Relaxed structures from a DFT study of N on C's site at the Si core of the 30° Shockley partial in SiC (F-43m)

They can include metastable forms and reference structures, such as a clean host or a free molecule. Learned potentials proposed many of the starting structures, and made any amorphous part.

The defect in the dipole's cell (C287NSi288, charge +1), relaxed in r2SCAN:
576
Lattice="16.4965 -15.1155 0.7512 15.6266 15.1155 -0.6638 0 0 12.3218" pbc="T T T"
C 9.607 7.232 -0.275
Si 20.339 5.347 -0.168
C 20.323 7.223 -0.172
Si 11.405 7.853 -0.19
Si 22.092 7.861 -0.227
C 11.424 9.749 -0.169
C 16.853 2.197 -0.057
Si 13.271 2.825 -0.093
Si 18.613 2.833 -0.081
C 13.223 4.711 -0.143
C 18.573 4.714 -0.125
Si 15.003 5.338 -0.123
C 14.987 7.224 -0.133
Si 16.767 7.85 -0.128
C 16.772 9.736 -0.103
Si 13.222 10.37 -0.107
Si 18.549 10.361 -0.122
C 18.569 12.246 -0.07
Si 11.667 0.3 0.04
C 13.269 12.262 -0.036
Si 15.07 12.898 -0.017
C 9.974 -0.363 0.115
Si 9.988 -2.252 0.229
Si 20.63 -2.19 0.183
C 22.521 -5.328 0.316
C 24.321 -2.743 0.324
Si 8.253 -4.815 0.367
Si 24.316 -4.685 0.383
C 8.273 -2.995 0.361
C 6.463 -5.393 0.454
Si 4.706 -2.234 0.549
Si 26.161 -2.169 0.654
C 4.735 -0.338 0.659
Si 3.048 0.318 0.745
C 31.682 -0.321 0.845
Si 29.931 0.319 0.899
C 3.236 2.211 0.915
C 26.307 -0.283 0.96
Si 5.058 2.82 0.975
Si 26.528 2.9 1.142
C 5.098 4.715 1.058
C 26.546 4.767 1.172
Si 6.904 5.318 1.189
Si 8.708 7.873 1.238
C 7.368 -0.502 1.26
C 8.785 2.146 1.317
C 24.754 2.351 1.261
C 10.524 4.703 1.327
Si 22.996 5.39 1.289
C 22.984 7.254 1.296
Si 10.565 2.81 1.383
Si 21.271 2.842 1.4
C 15.904 4.71 1.425
C 21.24 4.721 1.36
Si 12.313 5.334 1.38
Si 17.676 5.34 1.416
C 12.304 7.226 1.364
C 17.658 7.223 1.407
Si 19.433 7.85 1.379
Si 14.093 7.851 1.405
C 14.106 9.742 1.432
C 19.431 9.729 1.4
Si 15.893 10.369 1.448
C 23.1 -0.31 1.461
C 14.18 2.195 1.471
C 19.518 2.204 1.461
Si 15.949 2.826 1.472
C 15.933 12.259 1.51
Si 17.721 12.894 1.498
C 12.525 -0.325 1.619
C 17.849 -0.318 1.578
Si 9.001 0.269 1.571
Si 14.278 0.31 1.581
Si 19.599 0.323 1.55
Si 24.738 0.535 1.595
C 14.401 -12.902 1.695
Si 16.187 -12.272 1.674
C 16.231 -10.381 1.732
Si 18.018 -9.755 1.743
Si 16.22 -4.719 1.738
C 16.174 -2.833 1.687
Si 12.609 -2.209 1.706
Si 17.941 -2.203 1.683
Si 12.693 -9.734 1.782
C 12.691 -7.856 1.798
C 18.032 -7.863 1.765
Si 14.466 -7.23 1.766
Si 19.819 -7.239 1.801
C 14.447 -5.347 1.753
C 19.812 -5.345 1.78
Si 10.888 -4.734 1.817
Si 21.597 -4.714 1.83
C 10.855 -2.853 1.781
C 21.559 -2.821 1.761
Si 7.359 -2.303 1.841
Si 23.334 -2.162 1.786
C 23.415 -7.883 1.917
Si 9.136 -7.246 1.898
C 9.125 -5.38 1.91
C 25.219 -5.325 1.96
Si 5.576 -4.764 2.009
C 5.59 -2.893 2.038
Si 27.028 -4.727 2.111
Si 5.797 0.273 2.115
C 27.066 -2.832 2.188
Si 28.888 -2.216 2.264
C 2.189 -0.326 2.279
Si 0.443 0.315 2.329
C 29.032 -0.322 2.418
Si 27.304 0.327 2.51
C 5.988 2.154 2.505
C 27.379 2.226 2.65
Si 25.663 5.389 2.734
Si 7.816 2.744 2.78
Si 23.892 2.953 2.829
C 7.812 4.665 2.765
C 23.878 4.801 2.817
Si 9.606 5.321 2.84
C 9.607 7.231 2.806
C 22.167 2.223 2.937
C 13.219 4.707 2.938
Si 20.343 5.348 2.911
C 14.987 7.224 2.948
C 20.326 7.226 2.906
Si 11.404 7.854 2.891
Si 22.095 7.868 2.853
C 11.42 9.752 2.912
Si 22.224 0.335 3.032
C 11.482 2.185 2.966
C 16.857 2.197 3.022
Si 13.265 2.82 2.99
Si 18.617 2.833 2.998
C 18.576 4.714 2.954
Si 15.002 5.336 2.958
Si 16.769 7.852 2.952
C 16.778 9.74 2.977
Si 13.218 10.371 2.975
Si 18.559 10.366 2.958
C 13.259 12.264 3.048
C 18.601 12.258 3.009
C 15.193 -0.32 3.126
C 20.49 -0.31 3.112
Si 11.584 0.303 3.133
Si 16.944 0.313 3.107
Si 15.059 12.897 3.066
C 17.059 -12.904 3.203
Si 18.856 -12.275 3.214
C 13.512 -2.84 3.245
C 18.855 -2.832 3.247
Si 15.271 -2.206 3.215
C 9.791 -0.343 3.216
Si 13.532 -12.264 3.256
C 13.568 -10.375 3.305
C 18.905 -10.383 3.284
Si 20.701 -9.764 3.339
Si 15.348 -9.748 3.282
C 15.355 -7.861 3.303
Si 17.136 -7.235 3.302
C 11.786 -5.357 3.342
C 17.121 -5.346 3.287
Si 13.552 -4.722 3.294
Si 18.9 -4.721 3.304
Si 9.944 -2.219 3.314
Si 20.626 -2.196 3.263
C 10.033 -7.865 3.411
C 20.721 -7.865 3.354
Si 11.803 -7.234 3.351
Si 22.516 -7.241 3.43
C 22.521 -5.328 3.396
C 24.33 -2.747 3.404
C 6.456 -5.375 3.535
Si 8.218 -4.735 3.454
Si 24.317 -4.679 3.464
C 8.18 -2.818 3.453
Si 4.768 -2.243 3.624
Si 26.181 -2.184 3.73
C 4.947 -0.349 3.715
Si 3.146 0.303 3.808
C 31.654 -0.323 3.933
C 26.418 -0.316 4.049
Si 29.909 0.319 3.991
Si 24.774 0.528 3.958
C 3.26 2.198 3.989
Si 5.073 2.809 4.048
C 5.104 4.709 4.131
Si 26.539 2.904 4.225
C 24.781 2.34 4.345
C 26.551 4.771 4.253
Si 6.905 5.317 4.266
Si 8.707 7.872 4.319
C 8.75 2.127 4.416
C 10.517 4.695 4.41
C 21.236 4.727 4.444
Si 22.994 5.393 4.375
C 12.302 7.223 4.444
C 22.983 7.256 4.377
C 14.183 2.195 4.549
C 19.513 2.204 4.543
Si 10.551 2.796 4.471
Si 21.266 2.848 4.481
C 15.905 4.71 4.505
Si 12.31 5.33 4.461
Si 17.677 5.339 4.495
C 17.658 7.221 4.487
Si 14.092 7.85 4.485
Si 19.432 7.847 4.46
C 14.106 9.74 4.511
C 19.429 9.726 4.483
Si 15.894 10.368 4.527
C 23.195 -0.275 4.59
Si 14.284 0.309 4.643
Si 19.586 0.321 4.635
Si 15.952 2.826 4.55
C 15.935 12.259 4.585
Si 17.723 12.895 4.569
C 12.534 -0.328 4.666
C 17.838 -0.319 4.665
C 14.394 -12.902 4.777
Si 16.181 -12.27 4.755
C 16.229 -10.38 4.813
Si 18.016 -9.752 4.824
C 18.031 -7.861 4.846
Si 14.466 -7.23 4.848
C 14.446 -5.347 4.836
Si 16.219 -4.72 4.82
C 10.857 -2.858 4.836
C 16.171 -2.834 4.77
C 21.573 -2.81 4.84
Si 12.609 -2.212 4.773
Si 17.937 -2.204 4.764
Si 8.928 0.262 4.823
Si 12.695 -9.733 4.863
C 12.692 -7.854 4.881
Si 19.82 -7.237 4.881
C 19.814 -5.342 4.861
Si 10.889 -4.737 4.884
Si 21.602 -4.708 4.907
Si 23.36 -2.144 4.867
C 23.415 -7.885 4.996
Si 9.137 -7.248 4.959
C 9.126 -5.383 4.956
C 25.217 -5.328 5.042
Si 5.574 -4.769 5.102
Si 7.337 -2.297 5.103
Si 27.024 -4.728 5.196
C 5.577 -2.902 5.151
C 27.059 -2.833 5.282
C 2.201 -0.324 5.323
Si 28.878 -2.21 5.352
Si 0.45 0.315 5.386
Si 5.72 0.291 5.368
C 29.003 -0.315 5.522
Si 27.251 0.338 5.606
C 5.956 2.178 5.604
C 7.34 -0.49 5.683
C 27.376 2.23 5.736
C 7.807 4.674 5.848
Si 25.658 5.39 5.813
Si 7.797 2.759 5.871
Si 23.896 2.908 5.895
C 23.882 4.776 5.893
Si 9.604 5.323 5.922
C 9.606 7.233 5.888
Si 22.093 7.86 5.934
C 11.499 2.186 6.044
C 22.161 2.224 6.014
C 13.223 4.711 6.017
C 18.574 4.713 6.036
Si 15.003 5.337 6.038
Si 20.34 5.347 5.992
C 14.987 7.224 6.028
C 20.323 7.223 5.989
Si 11.405 7.853 5.971
Si 16.767 7.85 6.032
C 11.422 9.75 5.992
Si 18.549 10.361 6.038
Si 22.247 0.345 6.092
C 16.855 2.196 6.105
Si 13.272 2.825 6.068
Si 18.615 2.832 6.077
C 16.772 9.736 6.057
Si 13.221 10.37 6.054
C 18.569 12.246 6.091
C 13.267 12.262 6.125
Si 15.068 12.897 6.144
C 15.177 -0.32 6.211
C 20.501 -0.306 6.179
Si 11.667 0.3 6.201
Si 16.936 0.312 6.189
C 17.062 -12.905 6.278
Si 13.529 -12.265 6.339
Si 18.86 -12.277 6.289
C 13.502 -2.836 6.327
C 18.856 -2.831 6.325
Si 15.264 -2.205 6.296
Si 20.627 -2.192 6.333
C 9.975 -0.363 6.276
C 13.567 -10.377 6.387
C 18.906 -10.385 6.359
Si 20.703 -9.769 6.415
Si 15.347 -9.749 6.364
C 15.355 -7.861 6.383
C 20.721 -7.868 6.434
Si 11.799 -7.23 6.432
Si 17.136 -7.235 6.383
C 11.777 -5.351 6.423
C 17.122 -5.347 6.368
Si 13.547 -4.72 6.375
Si 18.901 -4.72 6.382
Si 9.988 -2.252 6.39
C 10.024 -7.854 6.492
Si 22.515 -7.244 6.509
C 22.519 -5.333 6.477
Si 8.253 -4.815 6.528
Si 24.313 -4.684 6.545
C 8.274 -2.995 6.522
C 24.32 -2.759 6.491
C 6.464 -5.393 6.615
Si 4.707 -2.235 6.709
Si 26.149 -2.177 6.812
C 4.735 -0.338 6.82
Si 3.048 0.318 6.906
C 31.68 -0.322 7.008
C 26.295 -0.287 7.121
Si 29.927 0.318 7.061
C 3.236 2.21 7.076
Si 5.058 2.82 7.136
C 5.098 4.715 7.219
Si 26.526 2.895 7.3
C 26.544 4.764 7.332
C 7.368 -0.502 7.421
C 24.75 2.343 7.424
Si 6.904 5.319 7.35
Si 22.996 5.389 7.448
Si 8.707 7.874 7.402
C 8.785 2.146 7.478
Si 10.565 2.81 7.544
C 10.525 4.703 7.488
C 21.238 4.726 7.527
Si 12.313 5.334 7.541
C 12.304 7.226 7.525
C 22.984 7.254 7.458
Si 19.433 7.85 7.54
C 14.181 2.195 7.632
C 19.517 2.205 7.625
Si 15.95 2.826 7.632
Si 21.267 2.848 7.554
C 15.904 4.71 7.586
Si 17.676 5.34 7.576
C 17.658 7.222 7.568
Si 14.093 7.851 7.565
C 14.106 9.742 7.593
C 19.431 9.729 7.561
Si 15.894 10.369 7.609
C 17.85 -0.318 7.746
C 23.082 -0.314 7.653
Si 9.001 0.269 7.732
Si 14.279 0.31 7.742
Si 19.598 0.324 7.704
Si 24.723 0.525 7.743
C 15.934 12.259 7.671
Si 17.721 12.894 7.658
Si 16.186 -12.272 7.835
C 16.174 -2.834 7.849
Si 17.941 -2.204 7.842
C 12.525 -0.325 7.78
C 14.399 -12.903 7.857
C 16.23 -10.382 7.893
Si 18.018 -9.756 7.904
Si 12.692 -9.736 7.942
C 18.031 -7.864 7.926
Si 14.465 -7.231 7.927
C 14.447 -5.347 7.914
C 19.81 -5.347 7.941
Si 16.219 -4.72 7.899
C 10.855 -2.853 7.942
C 21.554 -2.824 7.92
Si 12.609 -2.21 7.867
Si 23.326 -2.166 7.934
C 12.691 -7.857 7.959
Si 19.818 -7.24 7.96
Si 10.888 -4.734 7.978
Si 21.594 -4.717 7.986
Si 7.359 -2.304 8.002
C 23.415 -7.883 8.079
Si 9.137 -7.247 8.059
C 9.125 -5.38 8.071
C 25.217 -5.321 8.125
Si 5.577 -4.764 8.17
C 5.59 -2.893 8.199
Si 27.028 -4.727 8.273
Si 5.798 0.274 8.276
C 27.063 -2.832 8.35
Si 28.886 -2.218 8.425
C 2.189 -0.326 8.439
Si 0.443 0.315 8.49
C 29.022 -0.323 8.583
Si 27.294 0.326 8.668
C 5.989 2.154 8.666
C 27.375 2.223 8.812
Si 7.816 2.744 8.941
C 7.813 4.665 8.927
Si 25.663 5.387 8.894
Si 23.891 2.953 8.987
C 23.877 4.797 8.979
Si 9.606 5.32 9.001
C 9.608 7.231 8.967
Si 22.095 7.868 9.013
C 11.482 2.184 9.127
C 22.167 2.22 9.106
C 13.219 4.707 9.098
C 18.575 4.715 9.115
Si 15.002 5.336 9.119
Si 20.341 5.351 9.073
C 14.988 7.223 9.108
C 20.325 7.228 9.069
Si 11.405 7.854 9.051
Si 16.769 7.852 9.113
C 16.778 9.74 9.138
C 11.421 9.752 9.073
Si 13.219 10.37 9.135
Si 18.559 10.367 9.119
Si 22.205 0.353 9.161
C 16.856 2.198 9.184
Si 13.265 2.819 9.151
Si 18.614 2.835 9.158
C 13.26 12.263 9.208
C 18.601 12.258 9.169
Si 15.06 12.897 9.226
C 15.192 -0.32 9.288
C 20.501 -0.31 9.29
Si 11.584 0.302 9.294
Si 16.942 0.313 9.269
C 17.059 -12.904 9.364
Si 13.531 -12.265 9.417
Si 18.857 -12.275 9.375
C 18.905 -10.383 9.445
Si 15.347 -9.749 9.443
C 17.122 -5.345 9.449
C 13.512 -2.84 9.406
C 18.857 -2.83 9.41
Si 15.271 -2.206 9.376
Si 20.627 -2.198 9.417
C 9.791 -0.343 9.377
C 13.566 -10.377 9.466
Si 20.702 -9.763 9.5
C 15.355 -7.861 9.464
C 20.722 -7.863 9.516
Si 11.803 -7.235 9.512
Si 17.136 -7.235 9.463
C 11.786 -5.358 9.503
Si 13.552 -4.723 9.455
Si 18.901 -4.72 9.463
Si 9.944 -2.219 9.475
C 10.032 -7.867 9.572
Si 22.516 -7.24 9.591
C 22.521 -5.324 9.557
Si 8.218 -4.735 9.615
Si 24.315 -4.678 9.628
C 8.18 -2.818 9.614
C 24.322 -2.719 9.573
C 6.456 -5.375 9.696
Si 4.768 -2.243 9.785
Si 26.185 -2.187 9.893
C 4.947 -0.349 9.876
Si 3.147 0.303 9.969
C 31.653 -0.323 10.092
Si 24.774 0.532 10.098
C 3.26 2.198 10.15
C 26.395 -0.317 10.225
Si 29.908 0.319 10.152
Si 5.073 2.809 10.209
C 5.104 4.71 10.292
Si 26.539 2.897 10.389
C 26.546 4.764 10.414
Si 6.906 5.317 10.426
C 24.769 2.324 10.513
Si 22.993 5.394 10.536
C 22.983 7.256 10.537
Si 8.708 7.872 10.479
C 8.75 2.127 10.577
Si 10.551 2.796 10.631
Si 21.26 2.851 10.643
C 10.517 4.694 10.571
C 21.235 4.726 10.605
Si 12.31 5.329 10.622
C 12.302 7.223 10.604
C 17.658 7.222 10.648
Si 14.093 7.849 10.645
Si 19.432 7.849 10.621
C 19.429 9.727 10.645
N 23.19 -0.266 10.748
C 14.183 2.195 10.71
C 19.512 2.206 10.704
Si 15.95 2.826 10.711
C 15.904 4.71 10.666
Si 17.676 5.34 10.656
C 14.107 9.74 10.672
Si 15.894 10.368 10.687
C 15.936 12.259 10.745
Si 17.724 12.895 10.73
C 12.532 -0.328 10.827
C 17.839 -0.318 10.827
Si 14.282 0.309 10.804
Si 19.581 0.326 10.8
C 14.394 -12.901 10.938
Si 16.182 -12.269 10.916
C 16.173 -2.834 10.931
Si 12.609 -2.212 10.934
Si 17.938 -2.203 10.926
C 16.229 -10.379 10.974
Si 18.017 -9.75 10.985
Si 12.694 -9.736 11.024
C 12.691 -7.857 11.042
C 18.034 -7.857 11.007
Si 14.466 -7.231 11.009
Si 19.823 -7.234 11.042
C 14.446 -5.347 10.997
C 19.82 -5.333 11.022
Si 10.889 -4.737 11.045
Si 16.219 -4.72 10.981
C 10.856 -2.858 10.997
C 21.585 -2.785 11.003
Si 23.367 -2.162 11.042
Si 8.928 0.262 10.984
Si 9.136 -7.249 11.12
C 9.126 -5.384 11.116
Si 21.609 -4.704 11.07
C 23.416 -7.884 11.157
C 25.218 -5.324 11.202
Si 5.573 -4.769 11.263
C 5.577 -2.902 11.312
Si 7.336 -2.297 11.264
Si 27.028 -4.728 11.357
C 27.061 -2.832 11.442
Si 28.882 -2.21 11.513
C 2.201 -0.324 11.483
Si 0.451 0.315 11.545
Si 5.72 0.291 11.529
C 29.002 -0.315 11.68
C 7.34 -0.49 11.844
Si 27.254 0.34 11.776
C 5.956 2.178 11.765
C 27.377 2.23 11.898
Si 7.797 2.759 12.032
C 7.807 4.674 12.008
Si 25.658 5.39 11.976
Si 23.9 2.913 12.064
C 23.881 4.777 12.052
Si 9.604 5.322 12.082
C 11.499 2.186 12.205
C 22.17 2.209 12.161
C 20.512 -0.305 12.33
Si 22.245 0.348 12.274
C 17.062 -12.904 12.438
Si 18.861 -12.276 12.449
C 15.176 -0.32 12.37
Si 16.933 0.313 12.351
Si 13.531 -12.264 12.501
C 13.567 -10.376 12.548
C 18.907 -10.383 12.52
Si 15.348 -9.748 12.525
C 15.356 -7.861 12.544
Si 17.137 -7.234 12.544
C 17.124 -5.345 12.529
Si 13.547 -4.72 12.536
Si 18.903 -4.718 12.546
C 13.501 -2.836 12.487
C 18.86 -2.828 12.487
Si 15.264 -2.205 12.457
Si 20.704 -9.768 12.576
C 20.722 -7.866 12.594
Si 11.799 -7.23 12.593
C 11.777 -5.351 12.584
C 10.023 -7.854 12.653
Si 22.516 -7.243 12.671
